## zero-bias junction of w-Al0.67Sc0.33N(0001) with Ti-terminated TiN(111) on both sides, 8 cation planes thick, ordered alloy with zigzag chains of the rarer cation, rock-salt TiN strained to fit the film, abrupt single-domain model, with 1 N removed and 1 O added for each outermost cation at its top interface, polarized away from the top interface
r2SCAN+rVV10 results
remark: not checked against measurements; the electrode is strained by up to 5.6%; includes any change in the interface's reconstruction
change in total energy upon N replacement at the stoichiometric interface, relative to N2 and O2 at 0 K, uncorrected: -1.89 eV per N replaced